Simulation summary

LaSc2BiO6 in R32 by DFT (PBEsol) => harmonic mean of the directional hole effective masses 3.031 m₀
strontium aluminum niobate in No. 123, (100)-plane biaxial strain: -3% by r2SCAN meta-GGA (remark: doubtful) => harmonic mean of the directional hole effective masses 1.264 m₀
Ti2Pt2GeSi in R3m, +1% biaxial strain in the (11-20) plane by PW91 => harmonic mean of the directional hole effective masses 0.692 m₀
PbCdSSe in P3m1, -1% uniaxial strain along [11-20] by r2SCAN meta-GGA => harmonic mean of the directional hole effective masses 0.526 m₀, strain energy per atom 0.505 meV/atom, tension-positive uniaxial stress -0.586 GPa
Cd3SeTe2 in No. 44, (001)-plane biaxial strain: +2.25% by DFT (PBEsol) => harmonic mean of the directional hole effective masses 0.114 m₀, strain energy per atom 3.726 meV/atom, average in-plane stress (tensile positive) 0.862 GPa
AlB4N5 in R3m, +1% biaxial strain in the (10-10) plane by DFT (PBE) => harmonic mean of the directional hole effective masses 0.985 m₀
Mo2S3Se, sheet, +1.5% uniaxial strain along a shortest lattice vector by DFT (PBEsol) (remark: doubtful) => harmonic mean of the directional hole effective masses 0.589 m₀
Li2SiO3 in Cmc21, -3.6% biaxial strain in the (001) plane, other dimensions held by rev-vdW-DF2 => harmonic mean of the directional hole effective masses 2.765 m₀, strain energy per atom 16.30 meV/atom, average in-plane stress (tensile positive) -7.954 GPa